Relaxed structures from a DFT study of the reaction AlMe2* → AlMe* + Me* (further dissociation; following AlMe3 → AlMe2* + Me*; the grafted Al is bonded to four Ta of the surface) on bare Ta(110)

They can include metastable forms and reference structures, such as a clean host or a free molecule. Learned potentials proposed many of the starting structures, and made any amorphous part.

A slab (AlC3H9Ta64), relaxed in r2SCAN+rVV10 with the first 32 atoms held:
77
Lattice="11.4097 0 0 -3.8032 10.7572 0 0 0 25" pbc="T T F"
Ta 0.951 1.345 6
Ta 3.803 1.345 6
Ta 6.656 1.345 6
Ta 9.508 1.345 6
Ta 0 4.034 6
Ta 2.852 4.034 6
Ta 5.705 4.034 6
Ta 8.557 4.034 6
Ta -0.951 6.723 6
Ta 1.902 6.723 6
Ta 4.754 6.723 6
Ta 7.606 6.723 6
Ta -1.902 9.412 6
Ta 0.951 9.412 6
Ta 3.803 9.412 6
Ta 6.656 9.412 6
Ta 0 0 8.329
Ta 2.852 0 8.329
Ta 5.705 0 8.329
Ta 8.557 0 8.329
Ta -0.951 2.689 8.329
Ta 1.902 2.689 8.329
Ta 4.754 2.689 8.329
Ta 7.606 2.689 8.329
Ta -1.902 5.379 8.329
Ta 0.951 5.379 8.329
Ta 3.803 5.379 8.329
Ta 6.656 5.379 8.329
Ta -2.852 8.068 8.329
Ta 0 8.068 8.329
Ta 2.852 8.068 8.329
Ta 5.705 8.068 8.329
Ta 0.95 1.345 10.649
Ta 3.804 1.347 10.647
Ta 6.653 1.345 10.625
Ta 9.502 1.342 10.626
Ta 8.549 4.038 10.631
Ta 4.762 6.717 10.647
Ta 7.596 6.726 10.644
Ta 3.817 9.423 10.619
Ta 6.66 9.406 10.641
Ta -0.003 4.038 10.677
Ta 2.855 4.034 10.651
Ta 5.703 4.033 10.655
Ta -0.955 6.734 10.661
Ta 1.905 6.713 10.66
Ta -1.908 9.413 10.669
Ta 0.949 9.404 10.652
Ta 2.913 8.109 12.85
Ta 5.716 0 12.876
Ta 8.552 0.014 12.884
Ta 11.355 0.036 12.864
Ta 1.962 2.64 12.864
Ta 4.765 2.657 12.899
Ta 7.579 2.698 12.853
Ta 10.428 2.693 12.931
Ta 3.787 5.384 12.924
Ta 6.66 5.407 12.897
Ta 9.473 5.377 12.899
Ta 5.707 8.064 12.914
Ta 8.535 8.097 12.938
Ta -0.968 10.729 12.933
Ta 0.926 5.336 13.003
Ta 0.086 8.014 12.956
C -0.646 4.364 14.629
C -1.355 9.012 14.613
H 0.35 4.731 15.025
Al 2.182 6.737 15.035
H -0.7 3.343 15.08
H -0.534 8.418 15.09
H -2.277 8.602 15.089
H -1.27 10.009 15.104
H -1.377 4.945 15.216
C 2.075 6.722 16.989
H 1.039 6.737 17.34
H 2.554 5.831 17.402
H 2.579 7.596 17.409

A slab (AlC3H9Ta64), relaxed in r2SCAN+rVV10 with the first 32 atoms held:
77
Lattice="11.4097 0 0 -3.8032 10.7572 0 0 0 25" pbc="T T F"
Ta 0.951 1.345 6
Ta 3.803 1.345 6
Ta 6.656 1.345 6
Ta 9.508 1.345 6
Ta 0 4.034 6
Ta 2.852 4.034 6
Ta 5.705 4.034 6
Ta 8.557 4.034 6
Ta -0.951 6.723 6
Ta 1.902 6.723 6
Ta 4.754 6.723 6
Ta 7.606 6.723 6
Ta -1.902 9.412 6
Ta 0.951 9.412 6
Ta 3.803 9.412 6
Ta 6.656 9.412 6
Ta 0 0 8.329
Ta 2.852 0 8.329
Ta 5.705 0 8.329
Ta 8.557 0 8.329
Ta -0.951 2.689 8.329
Ta 1.902 2.689 8.329
Ta 4.754 2.689 8.329
Ta 7.606 2.689 8.329
Ta -1.902 5.379 8.329
Ta 0.951 5.379 8.329
Ta 3.803 5.379 8.329
Ta 6.656 5.379 8.329
Ta -2.852 8.068 8.329
Ta 0 8.068 8.329
Ta 2.852 8.068 8.329
Ta 5.705 8.068 8.329
Ta 0.96 1.349 10.645
Ta 3.81 1.335 10.637
Ta 6.657 1.339 10.638
Ta 9.508 1.346 10.641
Ta 0 4.018 10.625
Ta 5.724 4.024 10.645
Ta 8.561 4.04 10.635
Ta 7.599 6.721 10.639
Ta 3.817 9.421 10.625
Ta 6.661 9.407 10.647
Ta 2.868 4.028 10.678
Ta -0.951 6.725 10.658
Ta 1.914 6.716 10.667
Ta 4.751 6.705 10.657
Ta -1.907 9.42 10.666
Ta 0.951 9.409 10.656
Ta 11.358 0.06 12.859
Ta 4.815 2.614 12.894
Ta -0.942 2.706 12.893
Ta 7.639 2.668 12.884
Ta 0.906 5.339 12.864
Ta 6.715 5.357 12.875
Ta 9.495 5.38 12.892
Ta 5.712 8.028 12.891
Ta 2.917 8.102 12.878
Ta 8.536 8.102 12.922
Ta -0.976 10.747 12.922
Ta 1.926 10.729 12.901
Ta 4.752 10.741 12.893
Ta 1.944 2.697 12.962
Ta 3.777 5.357 12.997
Ta 0.065 8.041 12.965
C 3.522 3.519 14.649
C -1.396 9.051 14.597
Al 1.817 6.829 15.002
H 4.333 2.924 15.123
H 2.597 3.158 15.15
H 3.636 4.54 15.096
H -0.568 8.46 15.071
H -2.312 8.633 15.078
H -1.316 10.048 15.089
C 1.803 6.646 16.951
H 2.007 5.615 17.251
H 0.831 6.921 17.37
H 2.562 7.283 17.411

A slab (AlC3H9Ta64), relaxed in r2SCAN+rVV10 with the first 32 atoms held:
77
Lattice="11.4097 0 0 -3.8032 10.7572 0 0 0 25" pbc="T T F"
Ta 0.951 1.345 6
Ta 3.803 1.345 6
Ta 6.656 1.345 6
Ta 9.508 1.345 6
Ta 0 4.034 6
Ta 2.852 4.034 6
Ta 5.705 4.034 6
Ta 8.557 4.034 6
Ta -0.951 6.723 6
Ta 1.902 6.723 6
Ta 4.754 6.723 6
Ta 7.606 6.723 6
Ta -1.902 9.412 6
Ta 0.951 9.412 6
Ta 3.803 9.412 6
Ta 6.656 9.412 6
Ta 0 0 8.329
Ta 2.852 0 8.329
Ta 5.705 0 8.329
Ta 8.557 0 8.329
Ta -0.951 2.689 8.329
Ta 1.902 2.689 8.329
Ta 4.754 2.689 8.329
Ta 7.606 2.689 8.329
Ta -1.902 5.379 8.329
Ta 0.951 5.379 8.329
Ta 3.803 5.379 8.329
Ta 6.656 5.379 8.329
Ta -2.852 8.068 8.329
Ta 0 8.068 8.329
Ta 2.852 8.068 8.329
Ta 5.705 8.068 8.329
Ta 0.95 1.345 10.647
Ta 3.804 1.346 10.646
Ta 6.653 1.344 10.625
Ta 9.502 1.341 10.628
Ta 8.549 4.038 10.631
Ta 4.763 6.717 10.646
Ta 7.597 6.725 10.644
Ta 3.817 9.421 10.62
Ta 6.662 9.405 10.64
Ta -0.002 4.038 10.677
Ta 2.855 4.033 10.65
Ta 5.704 4.031 10.655
Ta -0.955 6.735 10.661
Ta 1.907 6.712 10.66
Ta -1.907 9.413 10.67
Ta 0.95 9.403 10.652
Ta 8.554 0.01 12.884
Ta 11.356 0.035 12.863
Ta 1.962 2.637 12.864
Ta 4.767 2.654 12.9
Ta 7.581 2.698 12.852
Ta 10.434 2.693 12.931
Ta 3.792 5.383 12.921
Ta 6.664 5.404 12.898
Ta 9.474 5.377 12.898
Ta 2.912 8.105 12.854
Ta 5.709 8.063 12.912
Ta 8.539 8.094 12.937
Ta -0.963 10.729 12.935
Ta 1.913 10.754 12.874
Ta 0.931 5.335 13.003
Ta 0.082 8.016 12.955
C -0.643 4.365 14.629
C -1.356 9.011 14.618
H 0.35 4.735 15.028
Al 2.201 6.72 15.039
H -0.699 3.347 15.084
H -0.538 8.424 15.105
H -2.282 8.605 15.089
H -1.277 10.013 15.1
H -1.38 4.949 15.208
C 2.081 6.704 16.993
H 1.06 6.509 17.332
H 2.726 5.931 17.418
H 2.392 7.665 17.41
